First-principles data

Ti2InAl (P4/mmm), (110) surface, 8.1 Å film | WC | computed band-gap energy: 0.00 eV
tetragonal Co$_4$AgAl$_5$ (P4/mmm), (110) surface, 6.0 Å film | r²SCAN+rVV10 | computed band-gap energy: 0.00 eV
orthorhombic HfNiSi$_3$ (Cmmm), (100) surface, 5.8 Å film | r2SCAN | computed band-gap energy: 0.00 eV
rhombohedral Sc$_2$Pd$_3$Sn$_2$ (R3m), (11$\bar{2}$0) surface, 6.8 Å film | r²SCAN+SOC | computed band-gap energy: 0.00 eV
tetragonal TiAuZn$_2$ (P4/mmm) | r2SCAN | computed band-gap energy: 0.00 eV
TaSn (P213) | HSE06 | computed band-gap energy: 0.00 eV
orthorhombic ScMo$_5$ (Cmmm) | HISS | computed band-gap energy: 0.00 eV
rhombohedral Pd$_3$NiSb$_8$ (R$\bar{3}$), (0001) surface, 11.1 Å film | r2SCAN | computed band-gap energy: 0.00 eV
orthorhombic RbC (Pnma), (010) surface, 4.7 Å film | HSE06 | computed band-gap energy: 3.05 eV
cubic AuBiAs (P2$_1$3) | HSE06 | computed band-gap energy: 0.00 eV
trigonal PdPtSb$_2$ (P$\bar{3}$m1), (10$\bar{1}$0) surface, 3.6 Å film | HSE06 | computed band-gap energy: 0.00 eV
orthorhombic NbMoSe$_3$Te (Imm2) | r²SCAN+D3(BJ) | computed band-gap energy: 0.00 eV
tetragonal Rb$_4$SSe (P4/mmm) | HISS | computed band-gap energy: 3.12 eV
tetragonal IrCoGe$_2$ (P4/mmm) | PBEsol+DMFT | computed band-gap energy: 0.00 eV
monoclinic Rb$_3$LuF$_6$ (C2/m) | HSE06 | computed band-gap energy: 7.95 eV
Ag6Cu (R-3), (11-20) surface, 11.2 Å film | HSE06 | computed band-gap energy: 0.00 eV
Pt2B (Pnnm), (010) surface, 5.6 Å film | HSE06 | computed band-gap energy: 0.00 eV
monoclinic Rb$_5$H$_3$Cl$_2$ (C2/m), (010) surface, 4.3 Å film | HSE06 (remark: doubtful: the cells may differ in a second way, such as a distortion that only some of them made, so their differences needn't come from the stated change) | computed band-gap energy: 3.69 eV
monoclinic Sb$_6$Se$_4$Te$_5$ (C2/m) | r²SCAN+rVV10+SOC | computed band-gap energy: 0.00 eV
CaTlBr3 (P21/m) | LDA | computed band-gap energy: 3.31 eV
tetragonal Zr$_4$NiGe (I422) | HSE06 | computed band-gap energy: 0.00 eV
InGa2AlP2N2 (P2) | r2SCAN | computed band-gap energy: 0.00 eV
hexagonal TiPdSi (P$\bar{6}$2m) | HSE06 | computed band-gap energy: 0.00 eV
rhombohedral Sc$_4$Zn$_3$Si (R$\bar{3}$m), (10$\bar{1}$0) surface, 5.4 Å film | r²SCAN+D3(BJ) | computed band-gap energy: 0.00 eV
AgHg2BSe4 (I-4), (100) surface, 8.6 Å film | r²SCAN+D4 | computed band-gap energy: 0.83 eV
triclinic lithium cadmium borate (P$\bar{1}$), (110) surface, 13.1 Å film | HSE06 | computed band-gap energy: 3.97 eV
SrRhCoAs2 (I-4m2), (100) surface, 5.9 Å film | HSE12 | computed band-gap energy: 0.00 eV
BiSb$_3$Te$_6$, (010)-oriented film, about 8 Å thick (on the ordered crystal's own axes) | HSE06 | computed band-gap energy: 1.04 eV
cubic strontium nitride fluoride (Fd$\bar{3}$m) | HSE06 | computed band-gap energy: 2.48 eV
Ta6FeAl2 (P-62m) | LAK | computed band-gap energy: 0.00 eV
SrLa5Au6 (Cmmm), (100) surface, 7.9 Å film | HISS | computed band-gap energy: 0.00 eV
Ga2Al2PSb3 (Cm) | r2SCAN | computed band-gap energy: 0.00 eV